Computed values

trigonal GeSi$_3$O$_8$ (space group P312, trigonal)
functional: SevenNet-0+D3(BJ) (machine-learned potential)
formation energy: -2.53 eV/atom

monoclinic TiSnTe$_4$ (space group P2/m, monoclinic), at 4 gigapascals
functional: DFT (LDA)
volume: 26.2 Å³/atom

rhombohedral Pb$_6$PAs$_3$ (space group R$\bar{3}$m, rhombohedral), ε$_{biax}$ = +1.5% in the (0001) plane, all other strains zero
functional: rev-vdW-DF2
remark: doubtful: the k-mesh, or the interpolation on it, may be too coarse
density of states at the Fermi level: 0.192 states/eV per atom

2H delafossite copper indium oxide
functional: HSE03
calculated band gap: 1.45 eV

orthorhombic Sr$_2$WO$_5$ (space group Pnma, orthorhombic), +1% biaxial strain parallel to (001)
functional: DFT (PBE)
volume: 14.3 Å³/atom

rhombohedral TlGa$_3$AlP$_5$ (space group R3m, rhombohedral)
functional: PET-MAD-S 1.6 (machine-learned potential)
lowest optical phonon at the zone centre (negative if imaginary): 36.89 cm⁻¹

Hf2SnSiO8 (space group Cmm2), +0.75% biaxial strain in the (010) plane
functional: DFT (PBE)
calculated band gap: 2.61 eV

monoclinic AgH$_4$SbO$_4$ (space group P2/m, monoclinic)
functional: PBE+D3(BJ)
remark: doubtful
hole mass (harmonic mean over directions): 1.634 m_e

Ce2ZrO6 (space group Immm), +1.5% biaxial strain in the (100) plane
functional: DFT (PBE)
volume: 13.0 Å³/atom

tetragonal MoNb (space group P4/mmm, tetragonal), in the unit cell of MoNi
functional: DFT (PBE)
resistivity times mean free path, ρλ (along c): 3.082 10⁻¹⁶ Ω m²

tetragonal LaFe$_2$P$_2$ (space group I4/mmm, tetragonal)
functional: DFT (PBE)
density of states within about 0.2 eV of the Fermi level: 0.733 states/eV per atom

MgVHg6 (space group P-6m2)
functional: DFT (PBEsol)
magnetic moment: 0.39 μB/atom

tetragonal Mg$_3$F$_2$Br$_4$ (space group I4/mmm, tetragonal), +2.4% biaxial strain parallel to (001)
functional: RPBE
volume: 28.8 Å³/atom

monoclinic Na$_6$ZnSn$_2$ (space group C2/m, monoclinic), -2.4% biaxial strain parallel to (010)
functional: PBE+D3(BJ)
density of states within about 0.2 eV of the Fermi level: 0.084 states/eV per atom

trigonal MgGeNP (space group P3m1, trigonal)
functional: MACE-MPA-0 (machine-learned potential)
elastic constant C44: 30.12 GPa
Poisson's ratio (Hill average): 0.316
longitudinal speed of sound in a polycrystal: 6.702 km/s
transverse speed of sound in a polycrystal: 3.476 km/s
elastic Debye temperature: 452.7 K

tetragonal Pb$_2$SnTiO$_6$ (space group P4/mmm, tetragonal), at 12 gigapascals
functional: DFT (PBE)
volume: 12.6 Å³/atom